Relaxed structures from a DFT study of V at the coincidence interface of Mo(001) with TiN(001)

They can include metastable forms and reference structures, such as a clean host or a free molecule. Learned potentials proposed many of the starting structures, and made any amorphous part.

A periodic cell (127 Mo and 1 V atoms), relaxed in r2SCAN:
128
Lattice="12.6031 0 0 0 12.6031 0 0 0 12.6031" pbc="T T T"
V 0 0.001 -0.001
Mo 3.135 0.001 0
Mo 6.301 0.001 0
Mo 9.467 0 -0.001
Mo 0 3.136 -0.001
Mo 3.148 3.149 -0.001
Mo 9.454 3.149 0
Mo 6.301 3.151 0
Mo 0 6.302 0
Mo 3.15 6.302 -0.001
Mo 6.301 6.302 0
Mo 9.453 6.302 0
Mo -0.001 9.468 0
Mo 3.148 9.455 -0.001
Mo 6.301 9.454 0
Mo 9.454 9.455 0
Mo 1.566 1.567 1.566
Mo 4.724 1.575 1.574
Mo 7.878 1.575 1.574
Mo 11.037 1.567 1.566
Mo 1.574 4.725 1.574
Mo 4.725 4.726 1.575
Mo 7.878 4.726 1.575
Mo 11.029 4.725 1.574
Mo 1.574 7.879 1.574
Mo 4.725 7.878 1.575
Mo 7.878 7.878 1.575
Mo 11.028 7.879 1.574
Mo 1.566 11.038 1.566
Mo 4.724 11.03 1.574
Mo 7.878 11.029 1.574
Mo 11.036 11.037 1.566
Mo -0.001 0.001 3.135
Mo 3.148 0.001 3.148
Mo 6.301 0.001 3.15
Mo 9.454 0.001 3.148
Mo 0 3.149 3.148
Mo 3.148 3.149 3.147
Mo 9.455 3.148 3.148
Mo 6.301 3.15 3.149
Mo 0 6.302 3.15
Mo 3.149 6.302 3.149
Mo 9.453 6.302 3.149
Mo -0.001 9.455 3.148
Mo 3.148 9.456 3.147
Mo 6.301 9.454 3.149
Mo 9.455 9.456 3.148
Mo 6.301 6.302 3.151
Mo 1.574 1.575 4.724
Mo 4.725 1.576 4.725
Mo 7.878 1.576 4.725
Mo 11.028 1.575 4.724
Mo 1.575 4.726 4.724
Mo 4.726 4.727 4.725
Mo 7.877 4.727 4.726
Mo 11.027 4.726 4.725
Mo 1.575 7.879 4.725
Mo 4.726 7.877 4.726
Mo 7.877 7.878 4.726
Mo 11.028 7.878 4.725
Mo 1.574 11.029 4.724
Mo 4.725 11.028 4.724
Mo 7.878 11.028 4.725
Mo 11.028 11.029 4.724
Mo 0 0 6.301
Mo 3.15 0.001 6.301
Mo 6.301 0 6.301
Mo 9.453 0.001 6.301
Mo 0 3.151 6.301
Mo 3.149 3.15 6.301
Mo 6.301 3.152 6.301
Mo 9.453 3.15 6.301
Mo 0 6.302 6.301
Mo 3.151 6.302 6.301
Mo 6.301 6.302 6.301
Mo 9.451 6.302 6.301
Mo 0 9.454 6.301
Mo 3.149 9.454 6.301
Mo 6.301 9.452 6.301
Mo 9.453 9.454 6.301
Mo 1.574 1.575 7.878
Mo 4.725 1.576 7.878
Mo 7.878 1.576 7.878
Mo 11.029 1.575 7.878
Mo 1.575 4.726 7.878
Mo 4.726 4.726 7.877
Mo 7.877 4.727 7.877
Mo 11.027 4.726 7.878
Mo 1.575 7.878 7.878
Mo 4.726 7.878 7.877
Mo 7.877 7.877 7.877
Mo 11.027 7.878 7.878
Mo 1.574 11.029 7.878
Mo 4.725 11.028 7.878
Mo 7.878 11.028 7.878
Mo 11.029 11.029 7.879
Mo 0 0.001 9.467
Mo 3.148 0 9.454
Mo 6.301 0.001 9.453
Mo 9.454 0 9.454
Mo 0 3.149 9.454
Mo 3.148 3.148 9.454
Mo 9.455 3.148 9.455
Mo 6.301 3.15 9.453
Mo 0 6.302 9.453
Mo 3.149 6.302 9.453
Mo 6.301 6.302 9.451
Mo 9.453 6.302 9.453
Mo -0.001 9.455 9.454
Mo 3.148 9.455 9.454
Mo 6.301 9.454 9.453
Mo 9.455 9.455 9.455
Mo 1.566 1.567 11.036
Mo 4.724 1.575 11.028
Mo 7.879 1.575 11.028
Mo 11.037 1.567 11.037
Mo 1.574 4.725 11.028
Mo 4.725 4.726 11.027
Mo 7.878 4.726 11.027
Mo 11.029 4.725 11.028
Mo 1.574 7.879 11.028
Mo 4.725 7.878 11.027
Mo 7.878 7.878 11.027
Mo 11.028 7.879 11.029
Mo 1.566 11.037 11.037
Mo 4.724 11.029 11.028
Mo 7.879 11.029 11.028
Mo 11.037 11.037 11.037

A periodic cell (128 Mo and 1 V atoms), relaxed in r2SCAN:
129
Lattice="12.6031 0 0 0 12.6031 0 0 0 12.6031" pbc="T T T"
Mo 3.153 0.008 0.003
Mo 0.015 3.143 0.001
Mo 6.311 3.053 0.006
Mo 3.17 3.155 0.003
Mo 0.006 6.296 0.003
Mo 9.552 6.291 0.005
Mo 9.446 9.434 0.002
Mo 3.124 9.479 0.008
Mo 12.594 9.45 0.004
Mo 0.003 12.599 0.003
Mo 6.306 12.597 0.002
Mo 9.458 12.588 0.001
Mo 5.688 6.909 0.24
Mo 7.894 1.544 1.589
Mo 1.583 1.58 1.576
Mo 4.728 1.569 1.584
Mo 11.034 1.569 1.574
Mo 1.579 4.721 1.585
Mo 4.751 4.72 1.581
Mo 11.059 4.709 1.588
Mo 1.536 7.888 1.594
Mo 7.88 7.854 1.58
Mo 11.032 7.876 1.584
Mo 1.559 11.045 1.574
Mo 7.882 11.023 1.584
Mo 11.023 11.021 1.577
Mo 4.715 11.064 1.593
Mo 7.98 4.623 1.773
Mo 4.528 8.076 1.866
Mo -0.001 0 3.151
Mo 3.144 0.021 3.162
Mo 6.305 0 3.158
Mo 0.014 3.144 3.155
Mo 6.294 3.12 3.179
Mo 9.485 3.117 3.185
Mo 3.162 3.154 3.151
Mo 0.001 6.297 3.157
Mo 3.114 6.292 3.196
Mo 6.306 6.299 3.168
Mo 9.483 6.308 3.179
Mo 9.449 9.44 3.15
Mo 3.072 9.53 3.23
Mo 6.312 9.49 3.195
Mo 12.582 9.458 3.162
Mo 9.458 12.588 3.153
Mo 1.582 1.576 4.728
Mo 4.729 1.574 4.731
Mo 7.884 1.559 4.733
Mo 11.043 1.559 4.724
Mo 1.582 4.719 4.732
Mo 4.733 4.725 4.734
Mo 11.041 4.718 4.732
Mo 7.878 7.869 4.733
Mo 11.028 7.873 4.73
Mo 1.56 11.043 4.74
Mo 4.727 11.043 4.749
Mo 7.885 11.019 4.731
Mo 11.026 11.02 4.728
Mo 7.887 4.715 4.759
Mo 1.56 7.877 4.75
Mo 4.722 7.88 4.779
Mo 3.155 0.007 6.308
Mo 0.022 3.147 6.298
Mo 6.305 3.139 6.298
Mo 9.472 3.13 6.29
Mo 3.161 3.151 6.305
Mo 0.007 6.298 6.303
Mo 3.154 6.297 6.314
Mo 6.306 6.296 6.311
Mo 9.463 6.296 6.296
Mo 6.306 9.449 6.313
Mo 9.451 9.44 6.304
Mo 12.594 9.449 6.308
Mo 3.144 9.458 6.315
Mo 0.004 12.599 6.301
Mo 6.305 12.595 6.304
Mo 9.454 12.581 6.298
Mo 7.888 4.715 7.827
Mo 7.887 1.543 7.856
Mo 11.061 1.54 7.86
Mo 1.59 1.57 7.879
Mo 4.727 1.567 7.876
Mo 1.59 4.717 7.879
Mo 4.737 4.725 7.881
Mo 11.058 4.713 7.854
Mo 1.574 7.872 7.876
Mo 4.728 7.874 7.863
Mo 7.878 7.865 7.881
Mo 11.035 7.873 7.875
Mo 1.573 11.03 7.882
Mo 4.73 11.029 7.876
Mo 7.884 11.012 7.879
Mo 11.032 11.012 7.878
Mo 9.562 3.041 9.363
Mo 0.035 3.134 9.445
Mo 6.285 3.089 9.406
Mo 3.138 6.29 9.44
Mo 9.512 6.316 9.405
Mo 3.125 9.476 9.424
Mo 6.312 9.464 9.44
Mo 9.469 12.567 9.445
Mo 3.154 0.005 9.453
Mo 3.164 3.151 9.457
Mo 0.017 6.295 9.45
Mo 6.302 6.297 9.477
Mo 9.452 9.437 9.457
Mo 12.597 9.449 9.452
Mo 0.011 12.591 9.456
Mo 6.308 12.584 9.45
Mo 8.115 4.486 10.67
Mo 4.616 7.986 10.868
Mo 7.899 1.521 11.012
Mo 11.054 1.546 11.035
Mo 1.589 1.572 11.031
Mo 4.727 1.556 11.021
Mo 1.592 4.717 11.026
Mo 4.761 4.719 11.035
Mo 11.082 4.703 11.011
Mo 7.881 7.84 11.035
Mo 1.556 7.883 11.022
Mo 11.046 7.874 11.02
Mo 1.573 11.028 11.032
Mo 4.72 11.046 11.022
Mo 7.883 11.01 11.026
Mo 11.029 11.012 11.031
V 7.116 5.493 12.312
Mo 9.468 3.133 12.602
Mo 3.069 6.297 12.601
Mo 6.304 9.532 12.602

A periodic cell (73 Mo, 36 N, 36 Ti and 1 V atoms), relaxed in r2SCAN with the first 26 atoms held:
146
Lattice="6.3013 6.3013 0 -6.3013 6.3013 0 -0.3913 -0.3913 23.6406" pbc="T T T"
Ti 0.128 2.231 19.224
N -2.032 6.373 19.151
Ti 2.118 4.221 19.257
N -4.114 4.291 19.339
Ti 0.077 6.375 19.267
Ti -2.03 8.482 19.267
Ti 2.101 8.51 19.252
Ti 0.106 10.506 19.252
Ti -2.035 4.213 19.351
N 0.045 4.298 19.352
N 4.235 4.281 19.358
N 2.178 6.338 19.358
Ti -4.191 6.37 19.351
Ti 4.269 6.372 19.354
N 0.043 8.448 19.354
N -4.107 8.45 19.352
N 0.029 0.049 19.465
N -2.054 2.132 19.465
Mo -3.588 4.816 21.495
Mo -0.289 4.812 21.5
Mo 2.977 5.08 21.509
Mo -3.592 8.115 21.5
Mo -0.277 8.128 21.508
Mo -0.518 1.585 21.584
Mo 3.044 7.966 21.555
Mo -0.438 11.449 21.555
Mo 0.072 2.167 0.997
Mo -3.084 5.315 0.983
Mo 0.059 5.318 0.977
Mo 3.199 5.294 0.985
Mo 0.052 8.45 0.978
Mo -3.077 8.456 0.979
Mo 3.195 8.465 1
Mo 0.068 11.593 1
Mo -1.514 3.739 2.533
Mo 1.639 3.732 2.526
Mo -4.657 6.879 2.535
Mo -1.513 6.882 2.517
Mo 1.63 6.879 2.534
Mo -1.515 10.024 2.535
Mo 1.636 10.03 2.543
Mo 4.786 6.879 2.582
Mo 0.066 2.156 4.128
Mo -3.087 5.304 4.143
Mo 0.063 5.313 4.136
Mo 3.213 5.302 4.144
Mo -3.079 8.454 4.139
Mo 0.063 8.454 4.146
Mo 3.207 8.455 4.145
Mo 0.064 11.596 4.147
Mo -1.517 3.735 5.678
Mo 1.65 3.736 5.68
Mo -4.655 6.871 5.684
Mo -1.513 6.877 5.706
Mo 1.644 6.875 5.707
Mo 4.782 6.868 5.698
Mo -1.514 10.034 5.715
Mo 1.641 10.03 5.711
Mo 0.075 2.145 7.206
Mo -3.081 5.302 7.301
Mo 0.067 5.338 7.294
Mo 3.22 5.297 7.301
Mo -3.045 8.451 7.301
Mo 0.063 8.452 7.264
Mo 3.182 8.453 7.293
Mo 0.07 11.566 7.302
Mo -1.385 3.608 8.747
Mo 1.521 3.603 8.748
Mo -4.757 6.978 8.782
Mo 4.918 7.001 8.752
Mo -1.604 6.794 8.887
Mo 1.734 6.784 8.881
Mo -1.601 10.121 8.916
Mo 1.732 10.127 8.881
Mo 0.075 8.456 9.984
Mo 0.107 2.106 10.567
Mo 0.052 5.676 10.629
Mo -2.775 8.425 10.619
Mo 2.854 8.471 10.62
Mo 0.101 11.296 10.62
Mo -2.21 4.423 10.982
Mo 2.283 4.398 10.999
Mo 4.127 6.234 11.004
V -4.052 6.267 11.053
Ti 0.059 8.464 12.554
N 0.052 6.354 12.822
N -2.06 8.465 12.807
N 2.168 8.467 12.835
N 0.054 10.581 12.824
N 0.049 2.164 12.893
Ti 0.051 0.119 12.977
Ti -1.996 2.169 12.975
Ti 2.098 2.169 12.98
Ti -4.207 4.212 12.99
Ti 0.051 4.211 12.979
N -2.052 4.271 13.003
N 2.157 4.267 13.024
N -4.145 6.364 12.985
Ti -1.994 6.426 12.978
Ti 2.099 6.425 13.001
N 4.254 6.364 13.028
Ti -1.985 10.507 12.991
Ti -2.045 4.26 15.036
Ti -4.15 6.365 15.03
N -2.048 6.363 15.031
Ti 0.057 6.391 15.04
Ti -2.018 8.467 15.037
N 0.057 8.467 15.024
N -2.057 2.164 15.083
Ti 0.056 2.164 15.118
N -4.143 4.267 15.061
N 0.053 4.277 15.072
Ti 2.151 4.259 15.059
N 4.257 4.267 15.062
N -6.245 6.354 15.087
N 2.159 6.366 15.066
Ti 4.262 6.369 15.06
N -4.133 8.462 15.073
Ti 2.129 8.468 15.067
Ti 0.057 10.539 15.063
Ti 0.041 0.058 17.242
Ti -2.047 2.145 17.242
N 0.055 2.162 17.188
Ti -4.128 4.28 17.176
N -2.047 4.252 17.202
Ti 0.037 4.284 17.193
N 2.158 4.263 17.183
Ti 4.259 4.289 17.196
N -4.156 6.362 17.204
Ti -2.051 6.357 17.182
N 0.064 6.367 17.178
Ti 2.182 6.365 17.193
N 4.261 6.368 17.224
Ti -4.125 8.443 17.193
N -2.041 8.471 17.175
Ti 0.044 8.452 17.197
N 2.157 8.465 17.181
N 0.058 10.564 17.178
Mo 1.243 3.343 22.994
Mo -1.907 3.366 23.03
Mo -5.037 6.494 23.03
Mo -1.911 6.492 22.951
Mo 1.224 6.496 22.992
Mo -1.905 9.627 22.993
Mo 1.235 9.634 23.003
Mo 4.386 6.486 23.18

A periodic cell (73 Mo, 36 N, 36 Ti and 1 V atoms), relaxed in r2SCAN with the first 26 atoms held:
146
Lattice="6.3013 6.3013 0 -6.3013 6.3013 0 -0.3913 -0.3913 23.6406" pbc="T T T"
Ti 0.128 2.231 19.224
N -2.032 6.373 19.151
Ti 2.118 4.221 19.257
N -4.114 4.291 19.339
Ti 0.077 6.375 19.267
Ti -2.03 8.482 19.267
Ti 2.101 8.51 19.252
Ti 0.106 10.506 19.252
Ti -2.035 4.213 19.351
N 0.045 4.298 19.352
N 4.235 4.281 19.358
N 2.178 6.338 19.358
Ti -4.191 6.37 19.351
Ti 4.269 6.372 19.354
N 0.043 8.448 19.354
N -4.107 8.45 19.352
N 0.029 0.049 19.465
N -2.054 2.132 19.465
Mo -3.588 4.816 21.495
Mo -0.289 4.812 21.5
Mo 2.977 5.08 21.509
Mo -3.592 8.115 21.5
Mo -0.277 8.128 21.508
Mo -0.518 1.585 21.584
Mo 3.044 7.966 21.555
Mo -0.438 11.449 21.555
Mo 0.063 2.167 0.997
Mo -3.092 5.314 0.983
Mo 0.051 5.317 0.977
Mo 3.191 5.294 0.985
Mo 0.044 8.449 0.978
Mo -3.085 8.455 0.979
Mo 3.187 8.465 1.001
Mo 0.06 11.593 1
Mo -1.526 3.738 2.534
Mo 1.628 3.731 2.525
Mo -4.668 6.878 2.534
Mo -1.524 6.881 2.517
Mo 1.619 6.879 2.534
Mo -1.526 10.024 2.534
Mo 1.625 10.029 2.544
Mo 4.775 6.878 2.583
Mo 0.05 2.155 4.127
Mo -3.101 5.303 4.144
Mo 0.048 5.312 4.136
Mo 3.198 5.302 4.143
Mo -3.094 8.453 4.137
Mo 0.048 8.453 4.146
Mo 3.191 8.455 4.147
Mo 0.05 11.596 4.147
Mo -1.535 3.733 5.682
Mo 1.632 3.736 5.676
Mo -4.673 6.869 5.681
Mo -1.531 6.875 5.705
Mo 1.627 6.875 5.708
Mo 4.764 6.868 5.702
Mo -1.53 10.032 5.71
Mo 1.626 10.031 5.717
Mo 0.04 2.143 7.205
Mo -3.105 5.3 7.304
Mo 0.048 5.337 7.294
Mo 3.197 5.298 7.298
Mo 3.159 8.45 7.301
Mo -3.068 8.453 7.293
Mo 0.046 8.451 7.264
Mo 0.046 11.565 7.302
Mo -1.403 3.603 8.748
Mo 1.503 3.607 8.746
Mo -4.802 7 8.746
Mo 4.874 6.978 8.787
Mo -1.618 6.787 8.885
Mo 1.72 6.788 8.883
Mo -1.616 10.124 8.887
Mo 1.719 10.121 8.911
Mo 0.053 8.456 9.982
Mo 0.006 2.107 10.568
Mo 0.071 5.676 10.63
Mo 2.89 8.419 10.618
Mo -2.742 8.473 10.62
Mo 0.017 11.296 10.617
Mo -2.172 4.391 10.996
Mo 2.321 4.428 10.986
Mo -4.013 6.231 10.997
V 4.165 6.264 11.06
Ti 0.061 8.463 12.552
N 0.065 6.353 12.822
N -2.051 8.468 12.818
N 2.177 8.461 12.824
N 0.058 10.58 12.825
N 0.06 2.162 12.893
Ti 0.062 0.117 12.976
Ti -1.986 2.165 12.977
Ti 2.109 2.171 12.979
Ti -4.202 4.201 12.992
Ti 0.067 4.21 12.979
N -2.041 4.266 13.015
N 2.168 4.271 13.013
N -4.139 6.363 13.015
Ti -1.98 6.425 12.988
Ti 2.114 6.424 12.991
N 4.261 6.363 12.999
Ti -1.979 10.516 12.989
Ti -2.037 4.257 15.041
Ti -4.147 6.365 15.04
N -2.042 6.362 15.036
Ti 0.064 6.39 15.04
Ti 4.266 6.367 15.049
Ti -2.013 8.469 15.04
N 0.063 8.466 15.024
N -2.051 2.161 15.086
Ti 0.06 2.163 15.119
N -4.139 4.265 15.061
N 0.06 4.277 15.071
Ti 2.159 4.261 15.055
N 4.262 4.268 15.061
N -6.242 6.353 15.087
N 2.165 6.365 15.062
N -4.127 8.463 15.071
Ti 2.135 8.465 15.064
Ti 0.06 10.539 15.063
Ti 0.041 0.058 17.243
Ti -2.045 2.144 17.242
N 0.057 2.161 17.188
Ti -4.125 4.28 17.177
N -2.043 4.251 17.205
Ti 0.04 4.283 17.193
N 2.161 4.264 17.18
Ti 4.262 4.288 17.194
N -4.154 6.362 17.205
Ti -2.048 6.357 17.182
N 0.066 6.366 17.178
Ti 2.184 6.365 17.193
N 4.263 6.367 17.223
Ti -4.122 8.444 17.193
N -2.038 8.472 17.177
Ti 0.047 8.451 17.198
N 2.16 8.464 17.179
N 0.06 10.564 17.178
Mo 1.239 3.343 22.994
Mo -1.912 3.365 23.031
Mo -5.04 6.494 23.03
Mo -1.915 6.491 22.951
Mo 1.22 6.496 22.992
Mo -1.909 9.626 22.992
Mo 1.23 9.635 23.004
Mo 4.382 6.486 23.18

A periodic cell (73 Mo, 36 N, 36 Ti and 1 V atoms), relaxed in r2SCAN with the first 26 atoms held:
146
Lattice="6.3013 6.3013 0 -6.3013 6.3013 0 -0.3913 -0.3913 23.6406" pbc="T T T"
Ti 0.128 2.231 19.224
N -2.032 6.373 19.151
Ti 2.118 4.221 19.257
N -4.114 4.291 19.339
Ti 0.077 6.375 19.267
Ti -2.03 8.482 19.267
Ti 2.101 8.51 19.252
Ti 0.106 10.506 19.252
Ti -2.035 4.213 19.351
N 0.045 4.298 19.352
N 4.235 4.281 19.358
N 2.178 6.338 19.358
Ti -4.191 6.37 19.351
Ti 4.269 6.372 19.354
N 0.043 8.448 19.354
N -4.107 8.45 19.352
N 0.029 0.049 19.465
N -2.054 2.132 19.465
Mo -3.588 4.816 21.495
Mo -0.289 4.812 21.5
Mo 2.977 5.08 21.509
Mo -3.592 8.115 21.5
Mo -0.277 8.128 21.508
Mo -0.518 1.585 21.584
Mo 3.044 7.966 21.555
Mo -0.438 11.449 21.555
Mo 0.072 2.176 0.997
Mo -3.083 5.323 0.983
Mo 0.059 5.326 0.977
Mo 3.199 5.302 0.985
Mo -3.077 8.463 0.98
Mo 0.053 8.458 0.978
Mo 3.196 8.474 1
Mo 0.069 11.601 1
Mo 1.64 3.743 2.528
Mo -1.514 3.75 2.534
Mo -4.656 6.89 2.534
Mo -1.512 6.892 2.518
Mo 1.631 6.89 2.535
Mo -1.514 10.035 2.534
Mo 1.637 10.041 2.542
Mo 4.787 6.891 2.581
Mo 0.067 2.171 4.128
Mo -3.086 5.319 4.144
Mo 0.064 5.328 4.138
Mo 3.213 5.317 4.144
Mo -3.078 8.469 4.14
Mo 0.064 8.469 4.146
Mo 3.207 8.47 4.145
Mo 0.065 11.612 4.145
Mo -1.515 3.754 5.682
Mo 1.65 3.755 5.684
Mo -4.654 6.889 5.681
Mo -1.514 6.892 5.712
Mo 1.645 6.893 5.709
Mo 4.782 6.886 5.694
Mo 1.643 10.048 5.71
Mo -1.512 10.05 5.71
Mo 0.077 2.181 7.205
Mo -3.078 5.326 7.304
Mo 3.219 5.321 7.298
Mo 0.07 5.361 7.303
Mo -3.044 8.475 7.301
Mo 0.064 8.47 7.264
Mo 3.184 8.472 7.293
Mo 0.068 11.59 7.294
Mo -1.38 3.625 8.748
Mo -4.778 7.024 8.746
Mo 1.545 3.647 8.785
Mo 4.914 7.018 8.75
Mo -1.597 6.809 8.916
Mo 1.729 6.797 8.885
Mo -1.606 10.134 8.887
Mo 1.739 10.141 8.879
Mo 0.078 8.48 9.984
Mo 0.106 2.205 10.566
Mo 0.101 5.637 10.627
Mo -2.774 8.505 10.62
Mo 2.855 8.451 10.62
Mo 0.05 11.26 10.619
Mo -2.177 4.387 10.997
Mo -4.017 6.227 10.998
Mo 4.095 6.197 10.991
V 2.252 4.358 11.054
Ti 0.06 8.462 12.553
N 0.057 6.344 12.811
N -2.06 8.46 12.808
N 2.168 8.453 12.835
N 0.05 10.571 12.836
N 0.049 2.152 12.893
Ti 0.049 0.108 12.975
Ti -1.995 2.152 12.976
Ti 2.098 2.158 12.981
Ti -4.207 4.196 13
Ti 0.054 4.2 12.98
N -2.048 4.26 13.015
N 2.157 4.26 12.994
N -4.145 6.357 13.016
Ti -1.984 6.42 12.98
Ti 2.099 6.409 12.99
N 4.25 6.352 13.017
Ti -1.995 10.502 12.989
Ti -2.042 4.253 15.041
Ti 2.151 4.254 15.048
Ti -4.152 6.361 15.041
N -2.046 6.358 15.033
Ti 0.059 6.385 15.037
Ti -2.018 8.464 15.037
N 0.057 8.461 15.024
N -2.057 2.157 15.083
Ti 0.056 2.159 15.119
N -4.143 4.261 15.065
N 0.055 4.271 15.074
N 4.256 4.263 15.061
N -6.247 6.348 15.084
N 2.16 6.359 15.062
Ti 4.259 6.361 15.056
N -4.133 8.458 15.073
Ti 2.129 8.461 15.067
Ti 0.055 10.533 15.066
Ti 0.039 0.056 17.242
Ti -2.048 2.142 17.242
N 0.055 2.159 17.189
N -2.045 4.249 17.205
Ti -4.128 4.277 17.176
Ti 0.038 4.281 17.194
N 2.158 4.261 17.181
Ti 4.259 4.286 17.195
N -4.156 6.36 17.205
Ti -2.051 6.354 17.183
N 0.064 6.364 17.176
Ti 2.182 6.362 17.194
N 4.26 6.364 17.222
Ti -4.125 8.443 17.193
Ti 0.044 8.448 17.197
N -2.041 8.469 17.175
N 2.157 8.462 17.181
N 0.057 10.561 17.181
Mo 1.244 3.347 22.994
Mo -1.907 3.369 23.031
Mo -5.037 6.499 23.03
Mo -1.911 6.495 22.952
Mo 1.224 6.5 22.993
Mo -1.905 9.63 22.993
Mo 1.234 9.639 23.004
Mo 4.386 6.49 23.18

A periodic cell (73 Mo, 36 N, 36 Ti and 1 V atoms), relaxed in r2SCAN with the first 26 atoms held:
146
Lattice="6.3013 6.3013 0 -6.3013 6.3013 0 -0.3913 -0.3913 23.6406" pbc="T T T"
Ti 0.128 2.231 19.224
N -2.032 6.373 19.151
Ti 2.118 4.221 19.257
N -4.114 4.291 19.339
Ti 0.077 6.375 19.267
Ti -2.03 8.482 19.267
Ti 2.101 8.51 19.252
Ti 0.106 10.506 19.252
Ti -2.035 4.213 19.351
N 0.045 4.298 19.352
N 4.235 4.281 19.358
N 2.178 6.338 19.358
Ti -4.191 6.37 19.351
Ti 4.269 6.372 19.354
N 0.043 8.448 19.354
N -4.107 8.45 19.352
N 0.029 0.049 19.465
N -2.054 2.132 19.465
Mo -3.588 4.816 21.495
Mo -0.289 4.812 21.5
Mo 2.977 5.08 21.509
Mo -3.592 8.115 21.5
Mo -0.277 8.128 21.508
Mo -0.518 1.585 21.584
Mo 3.044 7.966 21.555
Mo -0.438 11.449 21.555
Mo 0.068 2.171 0.993
Mo -3.087 5.318 0.981
Mo 0.055 5.321 0.975
Mo 3.195 5.297 0.983
Mo -3.081 8.459 0.976
Mo 0.049 8.453 0.975
Mo 3.191 8.469 0.997
Mo 0.065 11.597 0.997
Mo -1.52 3.744 2.529
Mo 1.634 3.737 2.522
Mo -4.662 6.884 2.529
Mo -1.518 6.886 2.511
Mo 1.625 6.883 2.529
Mo -1.52 10.029 2.529
Mo 1.631 10.035 2.538
Mo 4.781 6.884 2.577
Mo 0.058 2.162 4.121
Mo -3.094 5.311 4.144
Mo 0.056 5.319 4.133
Mo 3.206 5.308 4.145
Mo -3.086 8.461 4.134
Mo 0.056 8.46 4.138
Mo 3.199 8.462 4.141
Mo 0.057 11.603 4.141
Mo -1.527 3.745 5.675
Mo 1.643 3.747 5.673
Mo -4.661 6.876 5.673
Mo -1.523 6.882 5.696
Mo 1.638 6.882 5.698
Mo 4.77 6.874 5.69
Mo -1.523 10.042 5.699
Mo 1.635 10.04 5.701
Mo 0.058 2.161 7.19
Mo 0.055 8.46 7.24
Mo -3.092 5.311 7.315
Mo 0.058 5.349 7.287
Mo 3.208 5.308 7.312
Mo -3.055 8.462 7.286
Mo 3.171 8.461 7.286
Mo 0.058 11.576 7.287
Mo -1.393 3.615 8.741
Mo 1.512 3.615 8.74
Mo -4.789 7.008 8.738
Mo 4.906 7.008 8.743
Mo -1.579 6.826 8.89
Mo 1.696 6.822 8.887
Mo -1.58 10.098 8.89
Mo 1.698 10.1 8.886
V 0.066 8.463 9.913
Mo 0.057 2.155 10.55
Mo 0.062 5.697 10.641
Mo -2.721 8.465 10.632
Mo 2.831 8.461 10.634
Mo 0.059 11.237 10.634
Mo -2.175 4.39 10.994
Mo 2.288 4.395 10.997
Mo -4.016 6.229 10.995
Mo 4.131 6.232 11.003
Ti 0.062 8.464 12.481
N 0.059 6.36 12.809
N -2.045 8.463 12.805
N 2.162 8.461 12.821
N 0.057 10.566 12.821
N 0.055 2.158 12.89
Ti 0.057 0.118 12.979
Ti -1.985 2.161 12.979
Ti 2.1 2.164 12.982
Ti -4.201 4.203 13.001
Ti 0.06 4.201 12.982
N -2.044 4.264 13.018
N 2.161 4.264 13.027
N -4.141 6.36 13.019
Ti -1.985 6.42 12.988
Ti 2.104 6.42 13.002
N 4.258 6.361 13.032
Ti -1.985 10.507 13
Ti -2.04 4.257 15.046
Ti -4.147 6.363 15.046
N -2.044 6.361 15.036
Ti 0.06 6.392 15.039
Ti -2.011 8.465 15.039
N 0.06 8.464 15.036
N -2.055 2.161 15.086
Ti 0.058 2.162 15.121
N -4.141 4.264 15.064
N 0.057 4.275 15.073
Ti 2.155 4.258 15.064
N 4.26 4.265 15.066
N -6.243 6.35 15.086
N 2.162 6.363 15.066
Ti 4.263 6.365 15.065
N -4.129 8.461 15.073
Ti 2.129 8.464 15.066
Ti 0.058 10.533 15.065
Ti 0.041 0.057 17.242
Ti -2.047 2.144 17.242
N 0.057 2.16 17.191
Ti -4.126 4.279 17.176
N -2.044 4.25 17.205
Ti 0.038 4.283 17.194
N 2.159 4.263 17.184
Ti 4.261 4.287 17.195
N -4.155 6.361 17.206
Ti -2.049 6.356 17.182
N 0.065 6.366 17.178
Ti 2.183 6.364 17.194
N 4.262 6.366 17.225
Ti -4.123 8.443 17.194
N -2.039 8.471 17.178
Ti 0.046 8.45 17.201
N 2.159 8.464 17.181
N 0.059 10.563 17.181
Mo -1.913 6.493 22.948
Mo 1.241 3.345 22.991
Mo -1.909 3.367 23.028
Mo -5.039 6.496 23.027
Mo 1.222 6.498 22.989
Mo -1.907 9.628 22.99
Mo 1.233 9.637 23
Mo 4.383 6.487 23.177
